- (433) twin boundary in C11b WSi2: r2SCAN + Landauer transport (remark: this method missed its lab check on pure metals' clean boundaries; sensitive to the cell, as the crystal has few channels) specific resistance 15.5 fΩ m², mean electron reflection probability 68.2 %, Landauer conductance per area 0.04412 ×10¹⁵ S/m²
- c-Si, Al on a lattice site paired with Al on a lattice site, energetically preferred configuration in each charge state: HSE06 hybrid DFT (remark: the pair may not be bound) relaxation volume (charge -2, Fermi level at the valence band top) 10.9 Å³, relaxation volume (charge -2, Fermi level at the conduction band bottom) 16.6 Å³, slope of the formation energy with tensile biaxial strain in the (001) plane (charge -2, Fermi level at the valence band top) -84 meV/%, slope of the formation energy with tensile strain under uniaxial stress along [110] (charge -2, Fermi level at the valence band top) -39 meV/%
- amorphous indium gallium zinc oxide with an atomic ratio of In:Ga:Zn = 4:2:3, Zn atom (bonded to 4 O; 2.37 Å from the defect) at interstitial H (charge -1; as a hydroxyl; nearest metals Zn at 2.4 Å, Zn at 2.6 Å, Ga at 2.7 Å, In at 2.8 Å and In at 2.8 Å): r2SCAN meta-GGA (remark: such values missed their lab check; a learned potential made the glass; metals trap two of the electrons, and in HSE06 such forms are almost never as stable as charge +1) quadrupole coupling C_Q of ⁶⁷Zn 25.8 MHz, field-gradient asymmetry η 0.65
- the gas-phase dissociative electron attachment e⁻ + RuH2F → RuHF + H⁻: r2SCAN-D4//ωB97X-D3(BJ) (remark: not checked against measurements; a species has a lower, rearranged form; a ground state's spin is unsure) thermochemical threshold energy at 0 K 1.79 eV
- adsorbed layer of CN on Si-terminated CoSi2(111), 1.12 nm² of surface per periodic cell: RPBE//rev-vdW-DF2 (remark: not checked against measurements; the surface itself rearranges; at best metastable in rev-vdW-DF2; lies above a mixture of thinner and denser layers in rev-vdW-DF2) mean formation energy per adsorbate (12.6 per nm², against CH4(g), NH3(g) and H2(g)) 3.72 eV
- amorphous indium gallium zinc oxide with an atomic ratio of In:Ga:Zn = 1:3:6, Zn atom (bonded to 4 O; 2.35 Å from the defect) at interstitial H (charge -1; as a hydroxyl; nearest metals Zn at 2.4 Å, Zn at 2.4 Å, Zn at 2.6 Å, Zn at 2.7 Å and In at 2.7 Å): r2SCAN meta-GGA (remark: such values missed their lab check; a learned potential made the glass; it may ionize in a larger cell; metals trap two of the electrons, and in HSE06 such forms are almost never as stable as charge +1) quadrupole coupling C_Q of ⁶⁷Zn 10.3 MHz, field-gradient asymmetry η 0.78
- hexagonal GaN, substitutional Co impurity at the Ga site, μ_tot(q = 0) = 4 μB, μ_tot(q = -1) = 3 μB: r2SCAN + one-dimensional multiphonon theory with HSE06 coupling (remark: other routes probably dominate; such values missed their lab check badly, and real capture can be far faster) direct multiphonon capture cross-section at 300 K (hole capture at charge -1) 5.4e-19 cm²
- the aqueous reaction H2SO4 + Si(OH)3(OSiF(OH)2) → SiF(OH)2(OS(O)2(OH)) + Si(OH)4, undissociated molecules at 1 mol/L in pure water, no explicit solvent: LC-ωPBE-D3(BJ)/SMD//B3LYP-D4 (remark: checked against only a few measurements) Gibbs energy of reaction at 25 °C 27.6 kJ/mol
- the gas-phase ion-pair formation e⁻ + RuH2Cl → RuHCl⁺ + H⁻ + e⁻: B2GP-PLYP-D3(BJ)//ωB97X-D3(BJ) (remark: not checked against measurements; a species has a lower, rearranged form) thermochemical threshold energy at 0 K 10.42 eV
- amorphous In-Zn mixed oxide with a molar In-to-Zn ratio of 1:3, O atom (bonded to 4 Zn; 3.19 Å from the defect) at interstitial H (charge -1; as a hydroxyl; nearest metals Zn at 2.2 Å, In at 2.4 Å, Zn at 2.5 Å, In at 2.6 Å and Zn at 2.6 Å): LAK on r2SCAN geometries (remark: such values missed their lab check; a learned potential made the glass; it may ionize in a larger cell; metals trap two of the electrons, and in HSE06 such forms are almost never as stable as charge +1; includes a lasting rearrangement of the glass) quadrupole coupling C_Q of ¹⁷O 3.64 MHz
- InGaZnO4 (R3m) with W on 25% of the In sites (3.1×10²¹ cm⁻³), crystal with Ga and Zn in separate layers, periodic array of neutral dopants, at the undoped r2SCAN lattice, no spin-orbit coupling: HSE06 on r2SCAN geometries (remark: this method missed its lab check; dopant states pin the Fermi level, so the carrier count is an estimate) optical effective mass along c (undoped host with as many electrons in rigid bands) 0.275 m_e, optical effective mass perpendicular to c (undoped host with as many electrons in rigid bands) 0.274 m_e
- hydrogenated amorphous silicon carbide (SiC:H) with 42% H (modelled as Si40C44H60), one H2O molecule, at one cell's lowest site, centred 2.37 Å from the nearest atom of the undisturbed glass, closest contact H to H 1.56 Å: r2SCAN on r2SCAN+rVV10 geometries (remark: not checked against measurements; the glass is a bond-switching model) solution energy (from the free gas, negative if bound) -0.29 eV